Calculated properties

hexagonal MoP in P6̄m2, vanadium impurity atoms dissolved, Δμ_i ≤ 0 and vacancy E_f ≥ 0 as the only bounds on the rich limits, no limits from other compounds; PBEsol on r²SCAN geometries (remark: not checked against measurements); activation energy for interstitial diffusion at equilibrium under Mo-rich conditions, referenced to the most stable site: 6.34 eV; activation energy for interstitial diffusion at equilibrium under P-rich conditions, referenced to the most stable site: 7.87 eV
yttrium-doped bulk AlN in the graphite-like hexagonal phase (sheets held planar, 16.7% total doping on a cation basis, alternating doped and undoped sheets), σ = 0, Al₄₀Y₈N₄₈ supercell; GGA-PBEsol (remark: not checked against measurements); energy referenced to the wurtzite polymorph: 214.1 meV per formula unit
clean Mo(110) surface after addition of 7.2 N/nm², recoil ejection of MoN from the surface, outward-normal kick to the whole MoN group incl. shared ligands, 10 Mo-Mo, 1 Mo-N and 2 N-Mo bonds to the surface, Mo 1.01 Å below the highest atom, 0.84 nm² cell, 0 K, single trajectory at 16.71 eV recoil, departing fragment = kicked atoms plus ligands still attached, minus any that broke away; r²SCAN molecular dynamics; fragment rise at 92.17 fs: 3.55 Å; fragment rise at 111.72 fs: 4.06 Å; fragment rise at 132.5 fs: 4.53 Å; fragment rise at 151.83 fs: 5.00 Å
HfZrO4 in Pc, W on Hf's site, polar orthorhombic phase, Hf and Zr in alternate (001) planes, charge -1, spin 3/2, about C1 symmetry, nucleus: Zr with 7 O at 2.05 to 2.24 Å, 3.41 Å from the atom with the most spin; DD-PBE0 on HSE06 geometries (remark: hardly checked against measurements for such a metal; the isotropic part lacks core polarization); b(⁹¹Zr) (axial hf coupling, A∥ = a + 2b): 0.27 MHz
amorphous multicomponent oxide with In, Ga and Zn cations in a mole ratio of 2:1:2, Zn atom (bonded to 4 O; 3.68 Å from the defect) at an O vacancy holding one H (charge +1; as H on metal; the missing O was bonded to 3 In and 1 Zn; nearest metals In at 1.8 Å, Zn at 2.0 Å, In at 2.2 Å, Ga at 3.5 Å and Zn at 3.7 Å); r²SCAN (remark: such values missed their lab check; a learned potential made the glass; includes a lasting rearrangement of the glass); C_Q (e²qQ/h) of ⁶⁷Zn: -15.6 MHz; EFG tensor asymmetry: 0.10
gaseous Al(C5Me5)Me, name: methyl(pentamethylcyclopentadienyl)aluminium; G0W0@ωB97X-D3(BJ)//ωB97X-D3(BJ) (remark: not checked against measurements); binding energy of occupied level 13 counted down from the HOMO, degenerate levels counted once: 14.0 eV; binding energy of occupied level 14 counted down from the HOMO, degenerate levels counted once: 14.7 eV; binding energy of occupied level 15 counted down from the HOMO, degenerate levels counted once: 14.7 eV; binding energy of occupied level 16 counted down from the HOMO, degenerate levels counted once: 15.4 eV; binding energy of occupied level 17 counted down from the HOMO, degenerate levels counted once: 15.5 eV; binding energy of occupied level 18 counted down from the HOMO, degenerate levels counted once: 17.0 eV
an extra B atom in amorphous WN, in one cell, at the most stable site, with nearby atoms N 1.45, N 1.47, W 2.34, W 2.35, W 2.35, W 2.68, W 2.71 Å away; r²SCAN (remark: a most stable site has a host atom moved to another place, and a lower one may have been missed; a learned potential made the glass); vibration frequency of the softest of the three boron modes in a static host: 440 cm-1; ν_2 of B (fixed host, ν_1 ≤ ν_2 ≤ ν_3): 665 cm-1; boron vibrational wavenumber in the fixed host (highest of three modes): 971 cm-1
amorphous multicomponent oxide with In, Ga and Zn cations in a mole ratio of 3:2:1, O atom (bonded to 2 In and 1 Ga; 3.16 Å from the defect) at an O vacancy holding two H (charge +2; as one H on metal and a hydroxyl; the missing O was bonded to 2 In and 1 Ga; nearest metals In at 2.0 Å, In at 2.1 Å, Ga at 2.8 Å, Ga at 3.0 Å and Ga at 3.4 Å); HSE06 on r²SCAN geometries (remark: such values missed their lab check; a learned potential made the glass); C_Q(¹⁷O): 3.86 MHz
bare p(2×2) buckled-dimer (100) surface of germanium modified by adding 7.8 fluorine atoms per square nanometer, recoil ejection of F from the surface, single recoil event of 5.425 eV, outermost F knocked outward at 0° to the surface normal, 1 F-Ge bond to the substrate, 1.28 nm² supercell at 0 K; r²SCAN molecular dynamics; increase in potential energy at t = 7.7 fs: 1.64 eV; increase in potential energy at t = 17.56 fs: 3.24 eV; increase in potential energy at t = 31.03 fs: 4.07 eV; increase in potential energy at t = 45.42 fs: 4.43 eV; increase in potential energy at t = 64.99 fs: 4.66 eV
(0001)-oriented α-Al₂O₃ with a hydroxylated surface (15.3 bridging OH sites/nm²), band of the rock of CH3 bonded to C (mixed with the twist of CH2 bonded to C and Zn; wag of CH2 bonded to C and Zn; the lower in wavenumber of 2 such; 2 modes per cell) at the reacting site after the step O-SiMe3* + ZnEt2 → O-ZnEt* + SiMe3Et (earlier: SiMe3(NMe2) binds at O-H and loses NMe2 as HNMe2), cell area 1.4 nm²; r²SCAN+rVV10 (remark: not checked against measurements; the product may have lower forms); infrared intensity per cell for polarization perpendicular to the surface: 1.4 km/mol
amorphous Ga-Zn-O with Ga:Zn = 2:1, Ga atom (neighbours O at 1.84, 1.86 and 1.89 Å; H at 1.56 Å; nearest metal Ga at 2.78 Å; 1.56 Å from the defect) at an O vacancy holding one H (charge -1; as H on metal; the missing O was bonded to 3 Ga; nearest metals Ga at 1.2 Å, Ga at 1.8 Å, Ga at 2.8 Å, Ga at 2.9 Å and Zn at 3.5 Å); LAK ΔSCF on r²SCAN geometries (remark: not checked against measurements; a learned potential made the glass; metals trap two of the electrons; without the cell's charged background, about 0.2 eV higher per unit of positive charge); XPS chemical shift ΔE_b of the Ga 2p level relative to its mean in the defect-free film: -0.46 eV
IrCl₃···SiH₃N(CH₃)₂ reactant complex on the gas-phase ligand-exchange pathway to Ir(N(CH₃)₂)Cl₂ + SiH₃Cl, S = 1; ωB97X-D3(BJ); r_Ir–Cl (bond cleaved in the reaction): 2.27 Å; Ir-Cl Mayer bond order (bond broken by the reaction): 0.93; r_Si–N (bond cleaved in the reaction): 1.74 Å; Si-N Mayer bond order (bond broken by the reaction): 1.02; Ir-N bond distance (bond that forms during the reaction): 2.45 Å; Mayer bond index of the Ir-N bond that the reaction creates: 0.31